Q: What does r2SCAN meta-GGA give for GaBiSr3O6 (No. 14)?
A: The average volume per atom is 15.4 Å³ per atom.

Q: What does r2SCAN meta-GGA give for MoBa3O6 (No. 12)?
A: The CBM effective mass is 0.95 m_e.

Task: estimate the r2SCAN meta-GGA result for Ba3Mg2Ga2 (Pbcm).
Answer: formation energy from the elements -0.28 eV atom⁻¹

Task: estimate the r2SCAN meta-GGA result for ordered Ba1.5Ca0.5PbO3 (No. 164).
Answer: avg. Bader charge (Ba) 1.53 e, avg. Bader charge (Ca) 1.56 e, avg. Bader charge (Pb) 1.00 e and avg. Bader charge (O) -1.36 e